Computed values

free-standing (111) slab of nonpolar orthorhombic (Pbcn) Hf0.5Zr0.5O2 with 5 cation layers, clean film at a biaxial strain of -1.5%, Hf planes alternating with Zr planes, indexed to a 4.9 × 5.7 × 5.2 Å bulk cell by LDA on r²SCAN+rVV10 geometries (remark: not checked against measurements) -> bulk energy difference ΔE (equally strained parent crystal minus unstrained monoclinic P21/c) 191.4 meV per cation
a free-standing (101) film of 8 cation layers cut from polar orthorhombic (Pca21) ZrO2, polar axis c, at -1.5% biaxial strain, bare by LDA on r²SCAN+rVV10 geometries (remark: not checked against measurements) -> bulk energy difference ΔE (equally strained parent crystal minus unstrained monoclinic P21/c) 35.7 meV per cation